Computed values

amorphous Al₃O₃N with one added Ti atom, charge state +3, averaged over the lowest-energy site in each cell by r2SCAN (remark: a learned potential made the glass) → atoms-in-molecules (AIM) charge on Ti 1.90 e, net spin moment 1 μ_B
indium gallium oxide (amorphous, 1 In per 2 Ga), O atom (bonded to 1 In and 2 Ga; 3.28 Å from the defect) at interstitial H (charge +1; as a hydroxyl; nearest metals Ga at 2.3 Å, Ga at 2.5 Å, Ga at 2.6 Å, In at 2.8 Å and In at 2.9 Å) by r2SCAN (remark: not checked against measurements; a learned potential made the glass; without the cell's charged background, about 0.2 eV higher per unit of positive charge; with the core hole its sign may differ) → initial-state O 1s core-level binding energy shift relative to the O average in the defect-free film 0.20 eV, defect-induced initial-state shift in the O 1s binding energy of the same atom 0.08 eV
bixbyite indium sesquioxide [Ia3̄], v_O–v_In complex, on In bonded to 6 O at 2.19 Å on average, magnetization 2 μB per cell at charge +3 and 1 μB per cell at charge +2 by HSE06 (remark: the same atoms are lower as another defect; from an extrapolated curve; such barriers missed their lab check, and real ones can be far lower) → classical thermal barrier for electron capture from the 1D configuration-coordinate model, starting charge state +3 0.32 eV
ferroelectric Pca2_1 Hf₀.₅Zr₀.₅O₂(001) film sandwiched between W(110) electrodes under short-circuit conditions, 8 cation planes thick, ordered alloy, bcc W strained to fit the film, abrupt single-domain model, polarization counted from cubic fluorite, with Hf in place of all the outermost cations at its top interface, at the top electrode by TASK on r²SCAN+rVV10 geometries (remark: the same calculation in r2SCAN+rVV10 missed its lab check; includes any change in the interface's bonding) → ΔφBn on switching P from pointing toward the electrode to pointing away from it -0.52 eV
indium gallium oxide (amorphous, 1 In per 5 Ga), O atom (bonded to 2 In and 1 Ga; to 2 In and 2 Ga without the defect; 2.42 Å from the defect) at an O vacancy holding two H (charge +2; as one H on metal and a hydroxyl; the missing O was bonded to 3 Ga; nearest metals Ga at 1.9 Å, Ga at 2.2 Å, Ga at 2.3 Å, In at 3.5 Å and Ga at 3.7 Å) by LAK on r²SCAN geometries (remark: such values missed their lab check; a learned potential made the glass) → ¹⁷O QCC (C_Q) -5.21 MHz
Mo(CH2CHCH2)Cp(CO)2 adsorbed on Mo(110) precovered with 9.1 CO per nm², surface cell area 1.75 nm² by optB88-vdW//rev-vdW-DF2 (remark: the same calculation in rev-vdW-DF2 missed its lab check on clean surfaces) → Ead (negative = bound) -2.76 eV
HfB2 [P6/mmm], Be migration by the vacancy mechanism, on Hf's site, paired with a vacancy of Hf by RPBE on r²SCAN geometries (remark: not checked against measurements; activation energies built on it missed their lab check) → migration barrier within the (001) plane 4.66 eV, highest saddle-point energy for solute jumps, relative to the most stable solute–vacancy pair 4.66 eV
β-silicon nitride [P6₃/m], C_Si–Al_Si complex, minimum-energy configuration at every charge state by DD-r²SCAN (remark: the supercell may bias an open shell's anisotropy; not checked against measurements) → lowest eigenvalue of the elastic dipole tensor in charge state 0 (positive for lattice expansion) -12.0 eV, P2 (q = 0), elastic dipole tensor eigenvalue with P1 ≤ P2 ≤ P3 (positive for expansion) -2.9 eV, maximum eigenvalue of the elastic dipole tensor Pij for q = 0 (positive = expansive) 12.9 eV
amorphous mixed oxide of indium, gallium and zinc in the atomic proportions 4:2:3, Zn atom (with a share of the trapped electrons; neighbours O at 1.93, 2.00 and 2.08 Å; nearest metal In at 2.52 Å; 1.8 Å from the defect) at an O vacancy with one H 2.7 Å away (charge -1; as H on metal; the missing O was bonded to 1 In, 1 Ga and 1 Zn; the metals nearest to the vacant site are Zn at 1.8 Å, In at 1.8 Å, In at 2.8 Å, In at 2.9 Å and Ga at 3.1 Å) by r2SCAN (remark: a learned potential made the glass; metals trap two of the electrons, and in HSE06 such forms are almost never as stable as charge +1) → Δns in the atomic sphere relative to the same atom without the defect 0.05
amorphous In-Ga-Zn oxide (In:Ga:Zn = 4:1:1), O atom (neighbours Zn at 1.91 Å (which has 4 O), In at 2.07 Å (5 O), In at 2.15 Å (4 O); 3.46 Å from the defect) at an O vacancy (charge 0; the missing O was bonded to 3 In and 1 Zn; nearest metals In at 1.9 Å, In at 2.2 Å, Zn at 2.5 Å, In at 2.6 Å and Ga at 3.2 Å), 1 eV broadening, energy scale calibrated to ZnO's measured peak by r²SCAN with a full core hole (remark: not checked against measurements; a learned potential made the glass) → O K-edge σ_abs at peak 1 of 3 0.93 Mb, oxygen K-edge photoabsorption cross section at peak 2 of 3 0.84 Mb, O K-edge XAS peak height (absolute cross section, 3rd of 3 peaks) 0.51 Mb
α-Al2O3 [R-3c], Cr on Al's site, charge +2, spin 1/2, about C1 symmetry, nucleus: Al with 6 O at 1.84 to 1.95 Å, 3.3 Å from the atom with the most spin by PBEsol on HSE06 geometries (remark: the isotropic part lacks core polarization) → isotropic ²⁷Al HFCC 10.2 MHz, b(²⁷Al) = (A∥ − A_iso)/2 1.42 MHz
ordered In₀.₂₅Al₀.₇₅P [P4̄3m], Niᵢ defect, ordered alloy, under the most favorable growth conditions for the defect, Δμ_Ni = -0.47 eV relative to the elemental phase by r²SCAN with HSE06 band edges (remark: a lower state may be missing; the defect may not keep this charge in a larger cell; an unsure finite-size correction; not checked against measurements) → formation energy (charge +3, Fermi level at VBM) 1.05 eV